First-principles data

crystal  space group  functional  result
Pd4Cu3Ag2  C2/m, #12  r2SCAN  Bader partial charge averaged over Pd sites -0.21 e; Bader partial charge averaged over Cu sites 0.24 e; Bader partial charge averaged over Ag sites 0.06 e
Ba2Cu3Si5  Ibam, #72  r2SCAN  Bader partial charge averaged over Ba sites 1.20 e; Bader partial charge averaged over Cu sites -0.27 e; Bader partial charge averaged over Si sites -0.32 e
Hf3Rh2Pd  P4/mmm, #123  r2SCAN  Bader partial charge averaged over Hf sites 1.60 e; Bader partial charge averaged over Rh sites -1.66 e; Bader partial charge averaged over Pd sites -1.50 e
LaScNi2Al4  Amm2, #38  r2SCAN  Bader partial charge averaged over La sites 1.24 e; Bader partial charge averaged over Sc sites 1.51 e; Bader partial charge averaged over Ni sites -2.99 e; Bader partial charge averaged over Al sites 0.81 e
CsSrNp2O7  C2/m, #12  r2SCAN+U  Bader partial charge averaged over Cs sites 0.90 e; Bader partial charge averaged over Sr sites 1.65 e; Bader partial charge averaged over Np sites 2.75 e; Bader partial charge averaged over O sites -1.15 e
C2HK5N4  P4/ncc  r2SCAN+rVV10  Bader partial charge averaged over K sites 0.82 e; Bader partial charge averaged over C sites 1.55 e; Bader partial charge averaged over N sites -1.61 e; Bader partial charge averaged over H sites -0.76 e
Sr2Cu3O4I2  I4/mmm, #139  r2SCAN+U  Bader partial charge averaged over Sr sites 1.58 e; Bader partial charge averaged over Cu sites 1.12 e; Bader partial charge averaged over O sites -1.25 e; Bader partial charge averaged over I sites -0.76 e
HfTi12Sn3  Pmmm, #47  r2SCAN  Bader partial charge averaged over Hf sites -0.74 e; Bader partial charge averaged over Ti sites 0.51 e; Bader partial charge averaged over Sn sites -1.80 e
LaPdSn3  Pmn21, #31  r2SCAN  Bader partial charge averaged over La sites 1.46 e; Bader partial charge averaged over Pd sites -0.95 e; Bader partial charge averaged over Sn sites -0.17 e
Ca6As2PI3  C2/m, #12  r2SCAN+rVV10  Bader partial charge averaged over Ca sites 1.45 e; Bader partial charge averaged over As sites -2.03 e; Bader partial charge averaged over P sites -2.06 e; Bader partial charge averaged over I sites -0.86 e
Rb2NaMn3F12  P-1, #2  r2SCAN+U  Bader partial charge averaged over Rb sites 0.93 e; Bader partial charge averaged over Na sites 0.91 e; Bader partial charge averaged over Mn sites 2.04 e; Bader partial charge averaged over F sites -0.74 e
Bi6TaO12  R-3  r2SCAN  Bader partial charge averaged over Bi sites 1.99 e; Bader partial charge averaged over Ta sites 3.01 e; Bader partial charge averaged over O sites -1.24 e